Simulation summary

ZnAl4P4S (P3m1), temperature: 300, grain: 20 by r2SCAN meta-GGA → lattice thermal conductivity along [001] at room temperature obtained by solving the BTE with r2SCAN force constants 15.39 W/mK
BiRhTe (P213), temperature: 300 by r2SCAN meta-GGA → lattice thermal conductivity along [001] at room temperature obtained by solving the BTE with r2SCAN force constants 9.63 W/mK
Rb$_2$MgHgCdTe$_4$ (I222, orthorhombic), temperature: 300 by r2SCAN+rVV10 → lattice thermal conductivity along [001] at room temperature obtained by solving the BTE with r2SCAN force constants 0.30 W/mK
CsNbO3 (P21/c), temperature: 300 by r2SCAN meta-GGA → lattice thermal conductivity along [001] at room temperature obtained by solving the BTE with r2SCAN force constants 0.56 W/mK